Q: What does r²SCAN give for hexagonal Co3YB2 in P6/mmm?
A: The binding energy per atom relative to free atoms is 5.52 eV per atom.